Relaxed structures from a DFT study of H2 adsorbed on Si-terminated tetragonal WSi2(112) precovered with 12.1 Si per nm²

They can include metastable forms and reference structures, such as a clean host or a free molecule. Learned potentials proposed many of the starting structures, and made any amorphous part.

A slab (H2Si75W24), relaxed in rev-vdW-DF2 with the first 48 atoms held:
101
Lattice="12.8777 0 0 -3.2607 9.6582 0 0 0 27.5" pbc="T T F"
Si 3.079 3.092 6
Si 9.518 3.092 6
Si -0.154 6.311 6
Si 6.285 6.311 6
Si 3.051 9.531 6
Si 9.49 9.531 6
Si 5.51 2.3 6.67
Si 11.949 2.3 6.67
Si 2.276 5.519 6.67
Si 8.715 5.519 6.67
Si -0.957 8.739 6.67
Si 5.482 8.739 6.67
W 1.479 1.485 7.322
W 7.918 1.485 7.322
W 4.685 4.705 7.322
W 11.124 4.705 7.322
W 1.451 7.924 7.322
W 7.89 7.924 7.322
Si 3.887 0.671 7.973
Si 10.326 0.671 7.973
Si 0.654 3.89 7.973
Si 7.093 3.89 7.973
Si 3.86 7.109 7.973
Si 10.299 7.109 7.973
Si 3.085 3.098 8.643
Si 9.524 3.098 8.643
Si -0.148 6.317 8.643
Si 6.29 6.317 8.643
Si 3.057 9.537 8.643
Si 9.496 9.537 8.643
W 5.493 2.283 9.294
W 11.932 2.283 9.294
W 2.26 5.503 9.294
W 8.699 5.503 9.294
W -0.973 8.722 9.294
W 5.465 8.722 9.294
Si 1.462 1.468 9.946
Si 7.901 1.468 9.946
Si 4.668 4.688 9.946
Si 11.107 4.688 9.946
Si 1.435 7.907 9.946
Si 7.874 7.907 9.946
Si 3.893 0.676 10.616
Si 10.332 0.676 10.616
Si 0.66 3.896 10.616
Si 7.099 3.896 10.616
Si 3.866 7.115 10.616
Si 10.304 7.115 10.616
W 3.081 3.096 11.287
W 9.52 3.091 11.307
W -0.152 6.31 11.307
W 6.286 6.315 11.287
W 3.054 9.53 11.308
W 9.492 9.534 11.287
Si 5.478 2.296 11.933
Si 11.956 2.277 11.909
Si 2.284 5.497 11.909
Si 8.684 5.516 11.933
Si -0.988 8.735 11.933
Si 5.49 8.716 11.909
Si 1.488 1.483 12.644
Si 4.694 4.703 12.644
Si 7.899 7.922 12.644
Si 7.903 1.471 12.663
Si 11.108 4.691 12.663
Si 1.436 7.91 12.664
W 3.895 0.668 13.227
W 10.348 0.694 13.22
W 0.676 3.913 13.22
W 7.101 3.887 13.226
W 3.882 7.133 13.221
W 10.306 7.106 13.227
Si 9.457 3.014 13.897
Si 3.087 3.151 13.876
Si -0.216 6.234 13.897
Si 6.295 6.371 13.877
Si 2.991 9.453 13.897
Si 9.501 9.59 13.877
Si 5.806 2.078 14.625
Si 11.792 2.583 14.568
Si 9.009 5.298 14.627
Si 2.119 5.804 14.569
Si -0.663 8.519 14.628
Si 5.327 9.022 14.57
Si 3.15 1.395 15.589
Si 6.353 4.61 15.587
Si 9.554 7.83 15.587
Si 10.893 0.131 15.703
Si 1.215 3.348 15.703
Si 4.423 6.571 15.704
Si 0.83 0.682 16.121
Si 4.028 3.906 16.112
Si 7.237 7.12 16.122
Si 12.027 2.139 16.939
Si 2.348 5.356 16.939
Si 5.561 8.581 16.941
Si 5.067 1.955 16.96
Si 8.268 5.159 16.962
Si -1.409 8.376 16.962
H 1.945 8.111 19.022
H 2.1 8.847 19.03

A slab (H2Si75W24), relaxed in rev-vdW-DF2 with the first 48 atoms held:
101
Lattice="12.8777 0 0 -3.2607 9.6582 0 0 0 27.5" pbc="T T F"
Si 3.079 3.092 6
Si 9.518 3.092 6
Si -0.154 6.311 6
Si 6.285 6.311 6
Si 3.051 9.531 6
Si 9.49 9.531 6
Si 5.51 2.3 6.67
Si 11.949 2.3 6.67
Si 2.276 5.519 6.67
Si 8.715 5.519 6.67
Si -0.957 8.739 6.67
Si 5.482 8.739 6.67
W 1.479 1.485 7.322
W 7.918 1.485 7.322
W 4.685 4.705 7.322
W 11.124 4.705 7.322
W 1.451 7.924 7.322
W 7.89 7.924 7.322
Si 3.887 0.671 7.973
Si 10.326 0.671 7.973
Si 0.654 3.89 7.973
Si 7.093 3.89 7.973
Si 3.86 7.109 7.973
Si 10.299 7.109 7.973
Si 3.085 3.098 8.643
Si 9.524 3.098 8.643
Si -0.148 6.317 8.643
Si 6.29 6.317 8.643
Si 3.057 9.537 8.643
Si 9.496 9.537 8.643
W 5.493 2.283 9.294
W 11.932 2.283 9.294
W 2.26 5.503 9.294
W 8.699 5.503 9.294
W -0.973 8.722 9.294
W 5.465 8.722 9.294
Si 1.462 1.468 9.946
Si 7.901 1.468 9.946
Si 4.668 4.688 9.946
Si 11.107 4.688 9.946
Si 1.435 7.907 9.946
Si 7.874 7.907 9.946
Si 3.893 0.676 10.616
Si 10.332 0.676 10.616
Si 0.66 3.896 10.616
Si 7.099 3.896 10.616
Si 3.866 7.115 10.616
Si 10.304 7.115 10.616
W 3.081 3.095 11.287
W 9.52 3.091 11.307
W -0.152 6.31 11.307
W 6.286 6.315 11.287
W 3.054 9.53 11.308
W 9.492 9.534 11.287
Si 5.478 2.296 11.933
Si 11.956 2.277 11.909
Si 2.284 5.497 11.909
Si 8.683 5.516 11.933
Si -0.988 8.735 11.933
Si 5.49 8.716 11.909
Si 1.488 1.483 12.644
Si 4.694 4.703 12.644
Si 7.899 7.921 12.645
Si 7.903 1.471 12.663
Si 11.109 4.69 12.663
Si 1.437 7.91 12.663
W 3.895 0.668 13.227
W 10.348 0.694 13.22
W 0.676 3.913 13.22
W 7.101 3.887 13.227
W 3.882 7.132 13.222
W 10.307 7.107 13.226
Si 9.457 3.014 13.896
Si 3.088 3.151 13.877
Si -0.215 6.233 13.896
Si 6.294 6.37 13.879
Si 2.991 9.453 13.897
Si 9.5 9.59 13.878
Si 5.805 2.079 14.627
Si 11.792 2.583 14.568
Si 9.013 5.299 14.624
Si 2.119 5.801 14.569
Si -0.662 8.518 14.626
Si 5.327 9.022 14.568
Si 3.146 1.392 15.588
Si 6.355 4.61 15.591
Si 9.557 7.828 15.587
Si 10.889 0.131 15.703
Si 1.216 3.349 15.702
Si 4.42 6.57 15.706
Si 0.828 0.68 16.121
Si 4.031 3.903 16.119
Si 7.24 7.118 16.124
Si 12.026 2.139 16.939
Si 2.349 5.357 16.939
Si 5.562 8.58 16.938
Si 5.062 1.944 16.961
Si 8.277 5.158 16.959
Si -1.404 8.377 16.961
H 5.372 5.134 19.193
H 5.469 5.881 19.185

A slab (H2Si75W24), relaxed in rev-vdW-DF2 with the first 48 atoms held:
101
Lattice="12.8777 0 0 -3.2607 9.6582 0 0 0 27.5" pbc="T T F"
Si 3.079 3.092 6
Si 9.518 3.092 6
Si -0.154 6.311 6
Si 6.285 6.311 6
Si 3.051 9.531 6
Si 9.49 9.531 6
Si 5.51 2.3 6.67
Si 11.949 2.3 6.67
Si 2.276 5.519 6.67
Si 8.715 5.519 6.67
Si -0.957 8.739 6.67
Si 5.482 8.739 6.67
W 1.479 1.485 7.322
W 7.918 1.485 7.322
W 4.685 4.705 7.322
W 11.124 4.705 7.322
W 1.451 7.924 7.322
W 7.89 7.924 7.322
Si 3.887 0.671 7.973
Si 10.326 0.671 7.973
Si 0.654 3.89 7.973
Si 7.093 3.89 7.973
Si 3.86 7.109 7.973
Si 10.299 7.109 7.973
Si 3.085 3.098 8.643
Si 9.524 3.098 8.643
Si -0.148 6.317 8.643
Si 6.29 6.317 8.643
Si 3.057 9.537 8.643
Si 9.496 9.537 8.643
W 5.493 2.283 9.294
W 11.932 2.283 9.294
W 2.26 5.503 9.294
W 8.699 5.503 9.294
W -0.973 8.722 9.294
W 5.465 8.722 9.294
Si 1.462 1.468 9.946
Si 7.901 1.468 9.946
Si 4.668 4.688 9.946
Si 11.107 4.688 9.946
Si 1.435 7.907 9.946
Si 7.874 7.907 9.946
Si 3.893 0.676 10.616
Si 10.332 0.676 10.616
Si 0.66 3.896 10.616
Si 7.099 3.896 10.616
Si 3.866 7.115 10.616
Si 10.304 7.115 10.616
W 3.082 3.094 11.287
W 9.516 3.095 11.307
W -0.156 6.314 11.307
W 6.288 6.314 11.286
W 3.049 9.534 11.306
W 9.493 9.533 11.287
Si 5.486 2.309 11.909
Si 11.943 2.269 11.933
Si 2.271 5.488 11.933
Si 8.692 5.528 11.909
Si -0.98 8.748 11.909
Si 5.477 8.707 11.932
Si 1.476 1.494 12.644
Si 4.682 4.713 12.643
Si 7.888 7.933 12.644
Si 7.903 1.47 12.663
Si 11.109 4.689 12.664
Si 1.437 7.909 12.663
W 3.909 0.692 13.22
W 10.323 0.679 13.225
W 0.651 3.899 13.226
W 7.115 3.912 13.22
W 3.857 7.118 13.224
W 10.32 7.132 13.221
Si 9.44 3.032 13.897
Si 3.135 3.101 13.876
Si -0.232 6.252 13.897
Si 6.34 6.323 13.876
Si 2.973 9.47 13.895
Si 9.546 9.543 13.878
Si 5.794 2.143 14.569
Si 11.727 2.594 14.627
Si 8.998 5.364 14.57
Si 2.055 5.816 14.624
Si -0.676 8.584 14.569
Si 5.259 9.033 14.626
Si 1.378 3.156 15.591
Si 4.581 6.374 15.588
Si 7.788 9.59 15.589
Si 3.345 1.233 15.702
Si 6.547 4.454 15.699
Si 9.756 7.676 15.702
Si 0.679 0.832 16.119
Si 3.892 4.043 16.111
Si 7.089 7.268 16.117
Si 5.345 2.368 16.938
Si 8.541 5.588 16.937
Si -1.12 8.817 16.94
Si 11.591 1.849 16.963
Si 1.938 5.075 16.96
Si 5.127 8.29 16.962
H -1.589 5.231 18.955
H -0.853 5.387 18.965

A slab (H2Si75W24), relaxed in rev-vdW-DF2 with the first 48 atoms held:
101
Lattice="12.8777 0 0 -3.2607 9.6582 0 0 0 27.5" pbc="T T F"
Si 3.079 3.092 6
Si 9.518 3.092 6
Si -0.154 6.311 6
Si 6.285 6.311 6
Si 3.051 9.531 6
Si 9.49 9.531 6
Si 5.51 2.3 6.67
Si 11.949 2.3 6.67
Si 2.276 5.519 6.67
Si 8.715 5.519 6.67
Si -0.957 8.739 6.67
Si 5.482 8.739 6.67
W 1.479 1.485 7.322
W 7.918 1.485 7.322
W 4.685 4.705 7.322
W 11.124 4.705 7.322
W 1.451 7.924 7.322
W 7.89 7.924 7.322
Si 3.887 0.671 7.973
Si 10.326 0.671 7.973
Si 0.654 3.89 7.973
Si 7.093 3.89 7.973
Si 3.86 7.109 7.973
Si 10.299 7.109 7.973
Si 3.085 3.098 8.643
Si 9.524 3.098 8.643
Si -0.148 6.317 8.643
Si 6.29 6.317 8.643
Si 3.057 9.537 8.643
Si 9.496 9.537 8.643
W 5.493 2.283 9.294
W 11.932 2.283 9.294
W 2.26 5.503 9.294
W 8.699 5.503 9.294
W -0.973 8.722 9.294
W 5.465 8.722 9.294
Si 1.462 1.468 9.946
Si 7.901 1.468 9.946
Si 4.668 4.688 9.946
Si 11.107 4.688 9.946
Si 1.435 7.907 9.946
Si 7.874 7.907 9.946
Si 3.893 0.676 10.616
Si 10.332 0.676 10.616
Si 0.66 3.896 10.616
Si 7.099 3.896 10.616
Si 3.866 7.115 10.616
Si 10.304 7.115 10.616
W 3.08 3.096 11.287
W 9.52 3.091 11.307
W -0.152 6.31 11.307
W 6.286 6.315 11.287
W 3.054 9.53 11.307
W 9.492 9.534 11.287
Si 5.478 2.296 11.933
Si 11.956 2.277 11.909
Si 2.284 5.497 11.909
Si 8.683 5.515 11.933
Si -0.989 8.735 11.933
Si 5.49 8.716 11.909
Si 1.488 1.483 12.644
Si 4.694 4.703 12.645
Si 7.899 7.921 12.645
Si 7.903 1.471 12.663
Si 11.109 4.691 12.663
Si 1.437 7.91 12.663
W 3.895 0.668 13.227
W 10.348 0.694 13.22
W 0.676 3.913 13.22
W 7.101 3.887 13.227
W 3.882 7.133 13.222
W 10.307 7.107 13.226
Si 9.457 3.014 13.896
Si 3.089 3.152 13.878
Si -0.215 6.233 13.896
Si 6.294 6.371 13.88
Si 2.991 9.453 13.897
Si 9.499 9.59 13.877
Si 5.804 2.079 14.627
Si 11.792 2.583 14.568
Si 9.012 5.299 14.625
Si 2.12 5.801 14.569
Si -0.662 8.517 14.626
Si 5.327 9.022 14.568
Si 3.145 1.391 15.588
Si 6.354 4.61 15.59
Si 9.558 7.83 15.587
Si 10.888 0.133 15.704
Si 1.217 3.35 15.702
Si 4.42 6.572 15.706
Si 0.825 0.682 16.12
Si 4.033 3.903 16.123
Si 7.241 7.119 16.125
Si 12.025 2.141 16.94
Si 2.35 5.359 16.94
Si 5.563 8.582 16.939
Si 5.061 1.94 16.962
Si 8.274 5.157 16.959
Si -1.403 8.381 16.961
H 5.513 5.124 19.232
H 5.312 5.848 19.192

A slab (H2Si75W24), relaxed in rev-vdW-DF2 with the first 48 atoms held:
101
Lattice="12.8777 0 0 -3.2607 9.6582 0 0 0 27.5" pbc="T T F"
Si 3.079 3.092 6
Si 9.518 3.092 6
Si -0.154 6.311 6
Si 6.285 6.311 6
Si 3.051 9.531 6
Si 9.49 9.531 6
Si 5.51 2.3 6.67
Si 11.949 2.3 6.67
Si 2.276 5.519 6.67
Si 8.715 5.519 6.67
Si -0.957 8.739 6.67
Si 5.482 8.739 6.67
W 1.479 1.485 7.322
W 7.918 1.485 7.322
W 4.685 4.705 7.322
W 11.124 4.705 7.322
W 1.451 7.924 7.322
W 7.89 7.924 7.322
Si 3.887 0.671 7.973
Si 10.326 0.671 7.973
Si 0.654 3.89 7.973
Si 7.093 3.89 7.973
Si 3.86 7.109 7.973
Si 10.299 7.109 7.973
Si 3.085 3.098 8.643
Si 9.524 3.098 8.643
Si -0.148 6.317 8.643
Si 6.29 6.317 8.643
Si 3.057 9.537 8.643
Si 9.496 9.537 8.643
W 5.493 2.283 9.294
W 11.932 2.283 9.294
W 2.26 5.503 9.294
W 8.699 5.503 9.294
W -0.973 8.722 9.294
W 5.465 8.722 9.294
Si 1.462 1.468 9.946
Si 7.901 1.468 9.946
Si 4.668 4.688 9.946
Si 11.107 4.688 9.946
Si 1.435 7.907 9.946
Si 7.874 7.907 9.946
Si 3.893 0.676 10.616
Si 10.332 0.676 10.616
Si 0.66 3.896 10.616
Si 7.099 3.896 10.616
Si 3.866 7.115 10.616
Si 10.304 7.115 10.616
W 3.082 3.094 11.287
W 9.516 3.095 11.306
W -0.156 6.314 11.307
W 6.288 6.314 11.287
W 3.05 9.534 11.307
W 9.493 9.533 11.286
Si 5.486 2.309 11.909
Si 11.944 2.269 11.932
Si 2.271 5.488 11.933
Si 8.692 5.529 11.909
Si -0.98 8.748 11.909
Si 5.477 8.707 11.932
Si 1.476 1.494 12.644
Si 4.681 4.713 12.644
Si 7.888 7.933 12.643
Si 7.903 1.47 12.663
Si 11.109 4.69 12.663
Si 1.437 7.909 12.664
W 3.909 0.693 13.221
W 10.323 0.679 13.224
W 0.651 3.898 13.225
W 7.115 3.912 13.22
W 3.857 7.118 13.226
W 10.32 7.132 13.221
Si 9.44 3.032 13.895
Si 3.134 3.104 13.877
Si -0.231 6.251 13.897
Si 6.341 6.32 13.876
Si 2.974 9.471 13.898
Si 9.546 9.542 13.876
Si 5.791 2.145 14.569
Si 11.726 2.594 14.625
Si 9.001 5.362 14.569
Si 2.056 5.813 14.627
Si -0.672 8.582 14.57
Si 5.262 9.034 14.623
Si 1.376 3.151 15.589
Si 4.586 6.376 15.591
Si 7.787 9.596 15.588
Si 3.347 1.24 15.702
Si 6.554 4.453 15.702
Si 9.754 7.674 15.7
Si 0.679 0.828 16.117
Si 3.886 4.052 16.118
Si 7.101 7.261 16.109
Si 5.349 2.382 16.941
Si 8.555 5.588 16.939
Si -1.132 8.805 16.936
Si 11.596 1.854 16.962
Si 1.921 5.069 16.963
Si 5.149 8.296 16.96
H 1.655 8.508 18.971
H 2.387 8.681 18.967
